Compound	Space group	Case	Theory	Remark	Result
In2Al2PSb3	Pm	Sn substituting for Sb (site 1 of 3), 1 in 12	r²SCAN+SOC	doubtful	substitution energy E_sub 0.8 eV
CaCuBi	P4/nmm, #129	-	SevenNet-l3i5 (machine-learned potential)	-	volume 25 A^3/atom
YSc4AlN6	C2/m, #12	-	r²SCAN+D3(BJ)	-	formation energy per atom -2.0 eV per atom
CoAl5	I4/mcm	neutral Co vacancy, 24-atom cell	DFT-r2SCAN	-	average outward displacement of the defect's nearest neighbors 0.024 angstrom; maximum displacement of a host atom from its unrelaxed position 0.066 angstrom
In6Al3GaP4As6	Pm	-	MGGAC	-	harmonic average of the effective mass of holes over crystal directions 0.269 m_0
PdZnF4	I-4, #82	-	HLE17	-	computed ε(lowest unoccupied) − ε(highest occupied) 1.668 eV
MgVO3	Cmcm, #63	zinc-for-vanadium substitution (Zn_V), 25% Zn	DFT-HSE06	-	computed ε(lowest unoccupied) − ε(highest occupied) 2.506 eV; net μ_spin per cell 1 μ_B; highest spin moment of any atom 0.775 μ_B
tetragonal BTO	-	scandium-for-barium substitution (Sc_Ba), 1 in 8	DFT-r2SCAN	-	substitution energy E_sub 0.7 eV
CsYZnTe3	Cmcm, #63	hafnium-for-yttrium substitution (Hf_Y), 1 in 6	DFT-r2SCAN	-	unit cell dimension a 4.400 angstrom; lattice constant b 17.08 angstrom; c-axis length 11.66 angstrom; avg. dopant–NN distance (6 neighbors) 2.971 angstrom; relative change in mean atomic volume -1.218 %
galena (lead(II) sulfide)	Fm-3m, #225	gold-for-lead substitution (Au_Pb), 1 in 16	r²SCAN+rVV10	-	unit cell dimension a 5.932 angstrom; avg. dopant–NN distance (6 neighbors) 2.988 angstrom; relative change in mean atomic volume -0.724 %
Os3Pd4	C2/m, #12	-	BEEF-vdW	-	formation energy per atom 0.2 eV per atom
YFe4Sn6	-	film, in (001) orientation,, about 9 Å thick (on the ordered crystal's own axes), with Pb for the outermost Sn	DFT-PBEsol	-	mean density of states in a window of roughly ±0.2 eV centred on EF 0.805 states/eV per atom; spin polarisation near the Fermi level -30.81 %; highest spin moment of any atom 1.955 μ_B
Mg5LaY2	Fmmm	-	DFT-PBEsol	-	mean density of states in a window of roughly ±0.4 eV centred on EF 0.808 states/eV per atom
Y2CuGa	P4/mmm, #123	(110)-oriented surface, 12.1 Å film	DFT-r2SCAN	-	mean distance to the closest neighbouring atom 2.918 angstrom; vertical distance between the film's topmost and bottommost nuclei 9.891 angstrom; minimum interatomic distance 2.785 angstrom
NbSiC2	Pmn21, #31	(100)-oriented surface, 4.8 Å film	DFT-r2SCAN	-	specific surface energy 1.9 J/m²
Sr2AgO2Br	R-3m, #166	(11-20)-oriented surface, 8.0 Å film	DFT-HSE06	-	conduction band minimum below the vacuum level 1.5 eV
In2GaBNP3	P1, #1	-	DFT-PBEsol	-	S-wave velocity of the polycrystalline material 3.291 km s⁻¹; Debye temperature ΘD from the average sound velocity 421.7 K
MgW4Ir5	P4/mmm, #123	-	DFT-PBEsol	-	lowest q = 0 optical phonon frequency ν_opt (minus sign if imaginary) 48.79 cm-1
Hf2TiRh2NiAl3	Amm2	neutral Rh vacancy, 27-atom cell, from the pure elements	SevenNet-l3i5 (machine-learned potential)	-	ΔEf 2.4 eV
Ag2HgO4	I41/a, #88	cadmium-for-silver substitution (Cd_Ag), 1 in 8	DSH	-	net μ_spin per cell 1 μ_B; highest spin moment of any atom 0.254 μ_B
In8TeS2Se5	Pm	sheet, 1 layer	r²SCAN+D3(BJ)	doubtful	conduction band minimum below the vacuum level 4.1 eV
Cd5HgSSe5	R3, #146	neutral selenium vacancy (V_Se) (site 3 of 3), 24-atom cell	DFT-HSE06	-	computed largest eigenvalue gap in the neighborhood of the Fermi level 1.339 eV; computed ε(lowest unoccupied) − ε(highest occupied) 1.339 eV
Sr3Ca5	R-3m, #166	(11-20)-oriented surface, 6.0 Å film	DFT-r2SCAN	-	mean distance to the closest neighbouring atom 3.870 angstrom; vertical distance between the film's topmost and bottommost nuclei 4.464 angstrom; minimum interatomic distance 3.593 angstrom
Co5Al6	C2/m, #12	tin-for-aluminum substitution (Sn_Al) (12-fold site), 1 in 18	DFT-r2SCAN	-	mean density of states in a window of roughly ±0.4 eV centred on EF 0.404 states/eV per atom